Calculations on Al₂GaP₂As (Imm2) (+4.5% shear strain between [001] and [100]) with r2SCAN meta-GGA yield a ΔE vs. the undeformed cell of 8.778 meV atom⁻¹ and a shear stress component of 2.942 GPa.
With PET-OMat-S (machine-learned potential), we obtain for hexagonal YAlO3 (P63/mmc) (+4.5% biaxial strain in the (11-20) plane, other dimensions held) a ΔE vs. the undeformed cell of 54.13 meV atom⁻¹ and an average in-plane normal stress (+ tensile, − compressive) of 14.39 GPa.
Calculations on pyrite-type magnesium dioxide (+1% biaxial strain in the (110) plane) with DFT (PBE) yield a ΔE vs. the undeformed cell of 1.582 meV atom⁻¹ and an average in-plane normal stress (+ tensile, − compressive) of 2.552 GPa.
Calculations on Zn₂SeTe (R3m) (+1% uniaxial strain along [0001]) with DFT (PBEsol) yield a ΔE vs. the undeformed cell of 0.624 meV atom⁻¹ and a σ (uniaxial, tension positive) of 0.875 GPa.
Calculations on Nb₂Ba₄O₉ (P6₃/m) (+0.8% biaxial strain in the (0001) plane) with DFT (PBEsol) yield a ΔE vs. the undeformed cell of 0.882 meV atom⁻¹ and an average in-plane normal stress (+ tensile, − compressive) of 1.146 GPa.
Calculations on NbMo3N4 (P-6m2) (+1% biaxial strain in the (0001) plane) with PET-OMat-S (machine-learned potential) yield a ΔE vs. the undeformed cell of 3.692 meV atom⁻¹ and an average in-plane normal stress (+ tensile, − compressive) of 5.581 GPa.
Calculations on VTiCN (R3m) (+1% uniaxial strain along [1-100]) with GFN1-xTB (tight binding) yield a ΔE vs. the undeformed cell of 0.992 meV atom⁻¹ and a σ (uniaxial, tension positive) of 2.976 GPa.
With PET-OMat-S (machine-learned potential), we obtain for AlIn₂AsSb₂ (F222) (+3% biaxial strain in the (001) plane) a ΔE vs. the undeformed cell of 11.46 meV atom⁻¹ and an average in-plane normal stress (+ tensile, − compressive) of 2.356 GPa.
With DFT (PBE), we obtain for Hf₂SeSF₄ (P4/mmm) (+3.6% shear strain between [001] and [110]) a ΔE vs. the undeformed cell of 2.139 meV atom⁻¹ and a shear stress component of 0.883 GPa.
With DFT (PBE), we obtain for AlGaInSb₃ (Imm2) (-2% biaxial strain in the (100) plane) a ΔE vs. the undeformed cell of 7.440 meV atom⁻¹ and an average in-plane normal stress (+ tensile, − compressive) of -1.875 GPa.
With DFT (PBE), we obtain for LiBr (lithium bromide) (P6₃/mmc) (-3% biaxial strain in the (10-10) plane) a ΔE vs. the undeformed cell of 7.089 meV atom⁻¹ and an average in-plane normal stress (+ tensile, − compressive) of -1.866 GPa.
Calculations on Ni₃Fe₂Mn (C2/m) (-1% uniaxial strain along [100]) with MEAM (force field) yield a ΔE vs. the undeformed cell of 0.701 meV atom⁻¹ and a σ (uniaxial, tension positive) of -1.938 GPa.
Calculations on InZnScO₄ (R3m) (+3% biaxial strain in the (0001) plane) with SevenNet-l3i5 (machine-learned potential) yield a ΔE vs. the undeformed cell of 18.85 meV atom⁻¹ and an average in-plane normal stress (+ tensile, − compressive) of 7.251 GPa.
Calculations on K2NiF4-type SRO214 (+0.75% shear strain between [100] and [001]) with PET-OMat-S (machine-learned potential) yield a ΔE vs. the undeformed cell of 0.132 meV atom⁻¹ and a shear stress component of 0.434 GPa.
With GFN1-xTB (tight binding), we obtain for Ga₃In₅N₈ (P4̄) (+1% biaxial strain in the (001) plane) a ΔE vs. the undeformed cell of 1.077 meV atom⁻¹ and an average in-plane normal stress (+ tensile, − compressive) of 1.111 GPa.
Calculations on AgLiF₂ (R3̄m) (-1% uniaxial strain along [1-100]) with RPBE yield a ΔE vs. the undeformed cell of 0.067 meV atom⁻¹ and a σ (uniaxial, tension positive) of -0.553 GPa.
Calculations on MnCu₃ (Pmmm) (-3% biaxial strain in the (001) plane) with DFT (PBEsol) (remark: doubtful) yield a ΔE vs. the undeformed cell of 18.81 meV atom⁻¹.
Calculations on Cu3Se2 (Cmm2) (-3.6% biaxial strain in the (001) plane) with PET-MAD-S 1.6 (machine-learned potential) yield a ΔE vs. the undeformed cell of 11.11 meV atom⁻¹ and an average in-plane normal stress (+ tensile, − compressive) of -2.810 GPa.
With MACE-MPA-0 (machine-learned potential), we obtain for Au₂NiO₄ (I4₁/a) (+0.5% biaxial strain in the (001) plane) (remark: doubtful: it relaxed to a cell whose proportions differ from the given one's by over 8%) a ΔE vs. the undeformed cell of 0.503 meV atom⁻¹ and an average in-plane normal stress (+ tensile, − compressive) of 1.292 GPa.
With GFN1-xTB (tight binding), we obtain for Ti₃WCN₃ (P3m1) (+1.5% uniaxial strain along [11-20], other dimensions held) a ΔE vs. the undeformed cell of 3.318 meV atom⁻¹ and a σ (uniaxial, tension positive) of 6.522 GPa.
Calculations on CrCoNi2B4 (Pm) (+1.5% biaxial strain in the (001) plane) with MACE-MPA-0 (machine-learned potential) yield a ΔE vs. the undeformed cell of 4.098 meV atom⁻¹ and an average in-plane normal stress (+ tensile, − compressive) of 5.368 GPa.
Calculations on Sr₂CrReO₆ (strontium chromium rhenium oxide) (Fm3̄m) (-3% biaxial strain in the (111) plane) with CHGNet 0.3.0 (machine-learned potential) yield a ΔE vs. the undeformed cell of 15.55 meV atom⁻¹ and an average in-plane normal stress (+ tensile, − compressive) of -7.105 GPa.
Calculations on Tl₂Pt₁₀AsP (Pmmm) (-1.6% uniaxial strain along [100]) with PET-OMAD-S (machine-learned potential) yield a ΔE vs. the undeformed cell of 1.424 meV atom⁻¹ and a σ (uniaxial, tension positive) of -1.742 GPa.
Calculations on W2MoO9 (Cmmm) (+3% biaxial strain in the (001) plane, other dimensions held) with MACE-MPA-0 (machine-learned potential) yield a ΔE vs. the undeformed cell of 34.15 meV atom⁻¹ and an average in-plane normal stress (+ tensile, − compressive) of 10.99 GPa.